When CaYNi2As2 (P-3m1) is calculated with r2SCAN, the density of states within about 0.4 eV of the Fermi level is 0.491 states/eV per atom.
We ran HSEsol on a neutral Si vacancy in Sc2AlSi2 (P4/mbm) (30-atom cell) and found that its density of states within about 0.4 eV of the Fermi level is 0.345 states/eV per atom.
We ran r2SCAN on Y7Ni2Se2 (Imm2) and found that its density of states within about 0.4 eV of the Fermi level is 0.807 states/eV per atom.
We ran BLYP on a neutral Ir vacancy (site 2 of 2) in BaIr (P63/mmc) (32-atom cell) and found that its density of states within about 0.4 eV of the Fermi level is 1.071 states/eV per atom.